Simulation summary

Crystal & Symmetry & System & Theory & Outward shift δz of outer Ca atoms with respect to mid-slab [Å] \\
\hline
(0001)-oriented ZnCaGe surface & P6₃/mmc & top layer half a layer of Ca, then ZnGe & r²SCAN & -0.42 \\
(110)-oriented Ni₄Ca₃Si₄ surface & I-43m & top layer half a layer of Ca, then Si & r²SCAN & -0.14 \\